| Compound | Method | Remark | Result |
|---|---|---|---|
| the reaction Mo(HBr)(NH2)Br3* → Mo(NH2)Br3* + HBr* on Mo/N-terminated β-Mo2N(001) | rev-vdW-DF2 | - | Mo–Br distance in the transition state, breaking bond 3.64 angstrom; imaginary frequency of the transition state (magnitude, rigid slab) 206 cm⁻¹; net Bader charge on the adsorbate in the activated complex -1.09 e; ZPE(TS) − ZPE(reactant state) -0.05 eV |
| the reaction MoOBr4* → MoOBr3* + Br* on Si-terminated hexagonal MoSi2(10-11) | rev-vdW-DF2 | the surface itself rearranges | Mo–Br distance in the transition state, breaking bond 3.28 angstrom; imaginary frequency of the transition state (magnitude, rigid slab) 52 cm⁻¹; net Bader charge on the adsorbate in the activated complex -2.40 e; ZPE(TS) − ZPE(reactant state) -0.01 eV |
| elementary step MoO2Br2* + Al* → MoO2Br* + AlBr* on Mo(110) | rev-vdW-DF2 | close to its periodic image, so may depend on the cell's size | Mo–Br distance in the transition state, breaking bond 3.32 angstrom; r(Br···Al) of the newly forming bond in the transition structure 3.14 angstrom; imaginary frequency of the transition state (magnitude, rigid slab) 73 cm⁻¹; net Bader charge on the adsorbate in the activated complex -1.84 e; ZPE(TS) − ZPE(reactant state) -0.02 eV |